optB88-vdW//rev-vdW-DF2 gives adsorbed Al(CH3)3I on Al-terminated Al3Ti(110) (remark: the same calculation in rev-vdW-DF2 missed its lab check) an E_f (vs. Al(s), CH4(g), HI(g), H2(g)) of -0.48 eV.
r2SCAN+rVV10//rev-vdW-DF2 gives SiCH3 adsorbed on the Cu (111) facet (remark: the same calculation in rev-vdW-DF2 missed its lab check) a formation energy (gas-phase references: CH4, SiH4, H2) of -0.07 eV.
HISS gives a single N-for-O substitution in amorphous-phase InGaZnO4 (host O site with Ga/Zn/In/Zn neighbours originally at 1.89/2.07/2.13/2.15 Å, EF at CB minimum, w.r.t. ½N2 and ½O2) (remark: a learned potential made the glass; not checked against measurements, and a related check on crystals missed; a single hole may be bound too weakly; one site in one model) an E_form, charge state 0 of 4.78 eV.
r2SCAN+rVV10//rev-vdW-DF2 predicts that CHCHCHCHCHO adsorbed on the Co (0001) facet (remark: the same calculation in rev-vdW-DF2 missed its lab check) has a formation energy (gas-phase references: CH4, H2O, H2) of 5.40 eV.
RPBE//rev-vdW-DF2 predicts that CH3N(CH3)CH2CHN(CH2)CH2 adsorbed on Si-terminated NiSi2(111) (remark: the same calculation in rev-vdW-DF2 missed its lab check) has a formation energy (gas-phase references: CH4, NH3, H2) of 7.92 eV.
rev-vdW-DF2 gives CHCHCC/PtSi(011), Si-terminated, axes b < a < c (remark: this method missed its lab check) an E_f (vs. CH4(g), H2(g)) of 5.73 eV.
RPBE//rev-vdW-DF2 predicts that Ta(cyclo[CCHCHCHCH])Cp adsorbed on Si-terminated TaSi2(10-12) (remark: the same calculation in rev-vdW-DF2 missed its lab check) has a formation energy (reference species: Ta(s), CH4(g), H2(g)) of 12.09 eV.
RPBE//rev-vdW-DF2 predicts that H adatom on the Mo(110) surface with an initial C6H6 areal density of 2.3 nm⁻² (periodic surface cell of 1.75 square nanometres) (remark: the same calculation in rev-vdW-DF2 missed its lab check on clean surfaces) has a formation energy with H2(g) as the reference state of -0.51 eV.